Q: What does ωB97M-V/SMD//B3LYP-D4 give for the first activated complex formed when an aqueous HF₂⁻ ion breaks the aluminum–nitrogen bond of the AlN model compound AlF₂(H₂O)-NHAl(OH)₂(H₂O) (3 further explicit waters, etchant at 1 mol/L, a path on which the metal first binds the new group; at this point: Al-F forms)?
A: The Al-N Wiberg bond order (bond to the leaving group) is 0.49, the intrinsic atomic orbital charge on the central Al is 1.56 e, the intrinsic atomic orbital charge on the leaving N is -1.04 e and the Al-F Wiberg bond order (forming bond) is 0.12.

Q: What does ωB97M-V/SMD//B3LYP-D4 give for the 2nd TS of Al-N scission in AlN wet etching (etchant HCl, water solvent, cluster model AlF₂(H₂O)-NHAl(OH)₂(H₂O)) (3 further explicit waters, etchant at 1 mol/L, its parts already together, a path on which the metal first binds the new group; at this point: Al-N breaks)?
A: The Al-N Wiberg bond order (bond to the leaving group) is 0.11, the intrinsic atomic orbital charge on the central Al is 1.44 e and the intrinsic atomic orbital charge on the leaving N is -1.07 e.